Within PBE+D3(BJ), CuAlCl4 (P2/m) (-1.2% uniaxial strain along [100]) is found to have a longest distance from Cu to its first shell of neighbours of 2.617 Å and a mean transverse strain of 0.064 %. Within PBEsol, Ti3Hf3N4O6 (Cm) (+2.4% biaxial (001) strain at constant perpendicular cell length) is found to have an electron effective mass of 1.19 m_e. Within PW91, In2PAs (R3m) (+2.4% biaxial (0001) strain at constant perpendicular cell length) (remark: doubtful: the gap is so narrow that the bands may be crossed or inverted) is found to have a computed smallest direct gap of 0.034 eV. Eu2MgMoO6 (Fm-3m) was studied in PBE+U, where its largest spin moment on one atom equals 6.710 μB. Within PBEsol, TiZrBa2O6 (Fm-3m) (-2.4% [001] uniaxial strain) is found to have an energy relative to the unstrained cell of 7.328 meV/atom and a uniaxial stress, positive in tension of -7.340 GPa. PdPt3Si4 (Pmc21) (-1% [100] uniaxial strain) was studied in PBEsol, where its longest distance from Pd to its first shell of neighbours equals 2.896 Å and its mean transverse strain equals 0.360 %. In4YN5 (I4/m) was studied in PET-OMAD-S+D3(BJ) (machine-learned potential), where its shear modulus (Hill average) equals 102.2 GPa, its Young's modulus (Hill average) equals 257.0 GPa, its elastic constant C11 equals 314.2 GPa, its elastic constant C12 equals 118.0 GPa, its elastic constant C13 equals 110.4 GPa and its elastic constant C33 equals 283.6 GPa. Within MS2, ReAg2Cl6 (R-3) is found to have a magnetic moment of 0.33 μB/atom. HfSi3N4 (P4/mmm) was studied in optB88-vdW, where its density of states within about 0.2 eV of the Fermi level equals 0.346 states/eV per atom. CoFeLu2C2 (Pmmm) (+2.4% biaxial (100) strain at constant perpendicular cell length) was studied in PBEsol, where its spin polarisation near the Fermi level equals -30.67 %, its largest spin moment on one atom equals 1.270 μB and its mean in-plane stress, positive in tension equals 8.285 GPa. GeGa2Te4 (R3m) (ε_biax = +0.8% in the (0001) plane) was studied in LDA, where its volume equals 26.0 Å³/atom. Within PBEsol, fluorite-type CoSi2 (Fm-3m) (-2% uniaxial strain along [111]) (remark: without LO-TO splitting) is found to have a highest zone-center phonon of 361 cm-1. Within LDA, LaYGeI2 (R3m) (+1% biaxial strain in the (0001) plane) is found to have a computed band gap of 0.26 eV. Within r2SCAN, Ga3As2Bi (I-4m2) (in the Ga3As2Sb lattice) is found to have an elastic constant C44 of 45.82 GPa, a Poisson's ratio (Hill average) of 0.272, a longitudinal speed of sound in a polycrystal of 4.333 km/s, a transverse speed of sound in a polycrystal of 2.424 km/s and an elastic Debye temperature of 275.8 K. LuF3 (P-3m1) (+3% shear strain between [1-100] and [11-20]) was studied in PET-MAD-S 1.6 (machine-learned potential), where its energy relative to the unstrained cell equals 2.137 meV/atom and its shear stress equals 1.695 GPa. Pt3Co3Fe2 (Pmmm) was studied in MACE-MPA-0 (machine-learned potential), where its lowest optical phonon at the zone centre (negative if imaginary) equals 86.17 cm⁻¹. Within PBEsol, InS (Fm-3m) is found to have an elastic constant C44 of 16.32 GPa. A sheet of WS2 (biaxial strain ε_∥ = +2%) was studied in WC, where its computed band gap equals 1.48 eV. Within PBE+D3(BJ), HfSSe (P3m1) (at 0.5 GPa) (remark: without LO-TO splitting) is found to have a highest zone-center phonon of 306 cm-1. Measurements on CuInS1.5Se0.5 (alloy, I-42d) find a band gap of 1.3 eV (film, spray pyrolysis). Within PBE+D3, In2Cu2S3Se (C2) (ε_biax = -0.5% in the (001) plane) (remark: doubtful: the gap is so narrow that the bands may be crossed or inverted) is found to have a computed smallest direct gap of 0.038 eV. CoIrRu2CuAl5 (Pm) was studied in PBEsol, where its density of states within about 0.2 eV of the Fermi level equals 0.323 states/eV per atom, its spin polarisation near the Fermi level equals -1.44 % and its largest spin moment on one atom equals 0.194 μB. A sheet of ScBiSeTe2 (+4.8% uniaxial strain along the shortest lattice vector, other dimensions fixed) was studied in HSEsol, where its ionization potential equals 5.97 eV. As measured, NbC (Fm-3m) has a formation enthalpy of -138.1 kJ/mol (cubic, 298 K). cubic NbC was studied in PET-OMat-S (machine-learned potential), where its formation energy equals -0.52 eV/atom. ZrSi2O6 (C222) was studied in rigid-ion Morse (force field), where its volume equals 17.7 Å³/atom.